DFT results

Compound  Symmetry  System  Functional  Remark  Result
HfNbC2  P4/mmm  -  PBE  -  elastic modulus C13 116.8 GPa; elastic modulus C33 571.8 GPa; elastic modulus C44 175.8 GPa
Al2GaNSb2  P3m1  -  WC  -  formation energy 0.0 eV atom⁻¹
PbSi3C3Sn  P3m1  uniaxial strain ∥ [11-20]: -3%  rev-vdW-DF2  -  mean nearest-neighbour (NN) spacing 2.058 Å; minimum distance from C to its nearest neighbors 1.899 Å; longest C–neighbour distance in the first coordination sphere 2.203 Å
SnZnCdO4  Imma  -  SevenNet-0 (machine-learned potential)  -  volume per atom 13 Å3/atom
Fe3SnSi  R3m  -  PET-OMat-S (machine-learned potential)  without LO-TO splitting  ω_max(Γ) 315 cm-1
Ga2MgGeN4  I-4  (001) plane strained biaxially by +0.75%  PBE  -  volume per atom 12 Å3/atom
ordered InP0.75As0.25  R3m  (0001) plane strained biaxially by -2%  PET-OMAD-S (machine-learned potential)  -  E_strained − E_unstrained 8.794 meV/atom; direction-averaged in-plane stress σip (positive for tension) -2.717 GPa
TaTiSi2  Cmmm  +0.8% biaxial strain in the (010) plane  PET-OMAD-S (machine-learned potential)  -  lowest optical phonon frequency at Γ (imaginary shown as negative) -51.61 cm-1